Computed values

We ran ωB97X-D3(BJ) on gaseous Pt(MeCp)Me2(NH2)⁺ (doublet, cation of: amidodimethyl(methylcyclopentadienyl)platinum) and found that its zero-point energy correction is 5.841 eV.
We ran ωB97X-D3(BJ) on gaseous Hf(NHtBu)(OMe)3⁻ (doublet, anion of: (tert-butylamido)trimethoxohafnium) (remark: the ion is at best metastable) and found that its zero-point energy correction is 7.090 eV.